WC-type VN in P-6m2, (10-11) surface by RPBE (remark: on the first side of (10−11), nearest to N and V) -> RPBE activation energy for N2 dissociation from the gas phase 1.35 eV, dissociation barrier of adsorbed N2 (RPBE) 2.17 eV, transition-state energy E_TS for dissociative adsorption of N2 with the RPBE functional 1.35 eV, dissociative chemisorption energy of N2 with fragments on neighbouring sites at the RPBE level -0.15 eV
ScPdP in Pnma, (001) surface by RPBE (remark: on (001), next to P, Pd and Sc) -> RPBE activation energy for N2 dissociation from the gas phase 2.64 eV, dissociation barrier of adsorbed N2 (RPBE) 2.89 eV, transition-state energy E_TS for dissociative adsorption of N2 with the RPBE functional 2.636 eV, dissociative chemisorption energy of N2 with fragments on neighbouring sites at the RPBE level 1.61 eV
CsCl-type ZrZn(1 0 0) by RPBE (remark: on the Zr side of (100), with the saddle 3.10 eV below the gas) -> RPBE activation energy for N2 dissociation from the gas phase 0.00 eV
Mg2Ni3P(0001) in R-3m, #166 by RPBE (remark: on (0001), nearest to Ni) -> RPBE activation energy for N2 dissociation from the gas phase 1.70 eV, dissociation barrier of adsorbed N2 (RPBE) 1.83 eV, transition-state energy E_TS for dissociative adsorption of N2 with the RPBE functional 1.7 eV
HfMoSi(1 0 1) in Pnma, #62 by RPBE (remark: on (101), nearest to Mo) -> RPBE activation energy for N2 dissociation from the gas phase 0.08 eV
Ti2Re(0001) in P-3m1, #164 by RPBE (remark: on (0001), nearest to Re and Ti) -> RPBE activation energy for N2 dissociation from the gas phase 0.01 eV
Hf3BN2(0 1 0) in Cmcm, #63 by RPBE (remark: on (010), next to Hf and N) -> RPBE activation energy for N2 dissociation from the gas phase 3.33 eV, dissociation barrier of adsorbed N2 (RPBE) 3.53 eV, transition-state energy E_TS for dissociative adsorption of N2 with the RPBE functional 3.33 eV, dissociative chemisorption energy of N2 with fragments on neighbouring sites at the RPBE level 3.26 eV
Hf3FeN(1 3 0) in Cmcm, #63 by RPBE (remark: on (130)) -> RPBE activation energy for N2 dissociation from the gas phase 0.00 eV